Calculated properties

- AlGa2In5Sb8 [Amm2, #38], neutral gallium antisite on the antimony site (Ga_{Sb}) (next to 2 Ga and 2 In), 32-atom cell, μi = μi(pure element): PBE defect formation energy 1.16 eV
- NbO4Ru [Cmmm, #65], substitutional nitrogen impurity at the oxygen site (N_{O}) (next to 2 Nb and 1 Ru), on 1 of 16 sublattice sites: PBEsol lattice constant a 6.501 Å, lattice constant b 6.594 Å, cell parameter along the c axis 3.094 Å, average bond length at the dopant site (3 nearest neighbors) 1.948 Å, relative variation of the volume per atom 0.154 %
- F6K2MgZn [Fm-3m, #225]: PBEsol B0 76 GPa
- beta-BFe [Pnma, #62]: PET-OMat-S (machine-learned potential) ΔHf -0.37 eV atom⁻¹ [experiment: formation enthalpy = -17 kcal/mol (298 K)]
- CuNa3O2 [R-3c, #167]: PBE lattice constant a 6.783 Å, cell parameter along the c axis 13.72 Å
- Li2Y [Fd-3m, #227], neutral interstitial oxygen (O_{i}), cell size N_atoms = 24: PBE (remark: doubtful: the average over energy may be far from the value at the Fermi level itself, and can even change the other way) density of states within about 0.4 eV of the Fermi energy 0.849 states/eV per atom
- Al [Fm-3m, #225], (001) facet, 4.0 Å thick film: SevenNet-l3i5 (machine-learned potential) surface energy per unit area 0.91 J m⁻² [experiment: Al (Fm-3m): mean surface energy = 1.08 J/m² (at the melting point)]
- S8Sn3Zr [R-3m, #166], substitutional antimony impurity at the sulfur site (Sb_{S}) (next to 2 Sn and 1 Zr), doped with 12.5% antimony: PBE calculated occupied-unoccupied gap 0.000 eV
- S3TaTeW [P3m1, #156], neutral tungsten interstitial (W_{i}), cell size N_atoms = 24: PBE density of states within about 0.4 eV of the Fermi energy 0.355 states/eV per atom
- ordered InTe0.5Se0.5 [R3m, #160], 2D form, number of layers: 1: PBE+D3(BJ) ΔHf -0.28 eV atom⁻¹
- ordered KI0.75Cl0.25 [Im-3m, #229]: r2SCAN directionally averaged hole effective mass (harmonic mean) 0.822 m₀, polycrystalline shear modulus in the Voigt-Reuss-Hill approximation 7.87 GPa, E_VRH 20.22 GPa, elastic stiffness coefficient c11 38.27 GPa, elastic stiffness coefficient c12 4.31 GPa, elastic stiffness coefficient c44 4.43 GPa
- BiIn2 [P-6m2, #187], (11-20) facet, 5.4 Å thick film: PBEsol average nearest-neighbor distance ⟨dNN⟩ 3.170 Å, slab thickness between the outermost nuclei 2.723 Å, separation of the closest pair of atoms 3.148 Å
- AlCInTe [R3m, #160], (11-20) facet, 5.3 Å thick film: PBEsol work function φ 4.32 eV
- MgPb [Pmma], (001) surface, 5.3 Å film: PET-MAD-S 1.6 (machine-learned potential) (remark: doubtful) surface energy per unit area 0.39 J m⁻²
- ZrSe2 [Pca21], neutral Zr vacancy, 24-atom cell: PBE calculated largest gap near EF 0.391 eV, calculated occupied-unoccupied gap 0.000 eV [experiment: undoped ZrSe2 (phase not stated): band gap = 1.2 eV (single crystal, 298 K, indirect, E perpendicular to c, optical transmission)]
- rock-salt InN [Fm-3m]: revPBE (remark: doubtful) density of states within about 0.2 eV of the Fermi energy 0.014 states/eV per atom